Simulation summary

Compound	Symmetry	Theory	Result
Zr3Nb2WN6	P3m1	MACE-MPA-0 (machine-learned potential)	G$_{VRH}$ 139.3 GPa; Young's modulus (Voigt–Reuss–Hill average) 356.9 GPa; single-crystal elastic constant C11 461.8 GPa; single-crystal elastic constant C12 159.1 GPa; single-crystal elastic constant C13 184.1 GPa; single-crystal elastic constant C33 467.2 GPa
CaO$_2$Sr	I4$_1$/amd, no. 141	rigid-ion Morse (force field)	G$_{VRH}$ 51.07 GPa; Young's modulus (Voigt–Reuss–Hill average) 129.6 GPa; energy per atom referenced to the R$\bar{3}$m structure 12.16 meV/atom; Hill-averaged Poisson ratio 0.268; polycrystalline longitudinal elastic wave velocity v$_l$ 6.100 km/s; transverse wave speed c$_T$ in a polycrystalline solid 3.433 km/s
Cu$_2$NbPt	P4/mmm, no. 123	PET-MAD-S 1.6 (machine-learned potential)	G$_{VRH}$ 32.19 GPa; Young's modulus (Voigt–Reuss–Hill average) 90.93 GPa; single-crystal elastic constant C11 223.7 GPa; single-crystal elastic constant C12 199.1 GPa; single-crystal elastic constant C13 151.8 GPa; single-crystal elastic constant C33 171.3 GPa
CuO$_2$P$_2$Y$_2$Zn	P$\bar{4}$m2, no. 115	MACE-MPA-0 (machine-learned potential)	G$_{VRH}$ 43.18 GPa; Young's modulus (Voigt–Reuss–Hill average) 114.0 GPa; single-crystal elastic constant C11 205.2 GPa; single-crystal elastic constant C12 59.11 GPa; single-crystal elastic constant C13 68.22 GPa; single-crystal elastic constant C33 155.6 GPa